DFT results

Formula	System	Method	Remark	0 K thermochemical threshold energy [eV]
gas-phase dissociative ionization e⁻ + Si(NEtMe)(OMe)2 → Si(OMe)2 + NEtMe⁺ (rearranged) + 2 e⁻	-	PBE0-D3(BJ)//ωB97X-D3(BJ)	not checked against measurements	7.22
the gas-phase dissociative electron attachment e⁻ + AsH(CF3) → As(CF3) + H⁻	-	PBE0-D3(BJ)//ωB97X-D3(BJ)	not checked against measurements	2.29
ion-pair production in the gas phase (e + NbFCl3 → NbFCl2⁺ + Cl⁻ + e)	-	ωB97M-V//ωB97X-D3(BJ)	not checked against measurements	8.69
appearance of H⁺ from gaseous TiH2Cl2 under electron impact (co-products: TiHCl2 + 2 e⁻)	-	r²SCAN-D4//ωB97X-D3(BJ)	not checked against measurements	15.96
gas-phase EI fragmentation CHF2CHF + e⁻ → [C2HF3]⁺ + H + 2e⁻	parent molecule: 1,2,2-trifluoroethyl radical	ωB97M-V//ωB97X-D3(BJ)	not checked against measurements	11.64
dissociative electron attachment to gas-phase Ta(GeH3)Cl4 producing TaCl4⁻ and GeH3	-	ωB97M-V//ωB97X-D3(BJ)	not checked against measurements; a ground state's spin is unsure	-0.23
the gas-phase dissociative ionization e⁻ + SiH2(NCO) → SiH2 + NCO⁺ + 2 e⁻	-	PBE0-D3(BJ)//ωB97X-D3(BJ)	not checked against measurements	15.91
gas-phase electron-impact dissociative ionization Mo(C6H6)(CO) + e⁻ → C6H6⁺ + Mo(CO) + 2e⁻	-	PBE0-D3(BJ)//ωB97X-D3(BJ)	not checked against measurements; the double hybrid and the other functionals disagree	11.61
gas-phase ion-pair formation e⁻ + Ru(PhEt)(cod) → Ru(PhEt)⁻ + cod⁺ + e⁻	PhEt: ethylbenzene, cod: 1,5-cyclooctadiene	B2GP-PLYP-D3(BJ)//ωB97X-D3(BJ)	not checked against measurements	12.29
the gas-phase dissociative electron attachment e⁻ + RuO2H → RuO2⁻ + H	-	r²SCAN-D4//ωB97X-D3(BJ)	not checked against measurements	0.68
the gas-phase dissociative ionization e⁻ + SnH3Me → SnH2Me + H⁺ + 2 e⁻	-	ωB97M-V//ωB97X-D3(BJ)	not checked against measurements	16.68
the gas-phase dissociative ionization e⁻ + WO2Me2 → W(O)Me2 + O⁺ + 2 e⁻	-	PBE0-D3(BJ)//ωB97X-D3(BJ)	not checked against measurements; a ground state's spin is unsure	21.36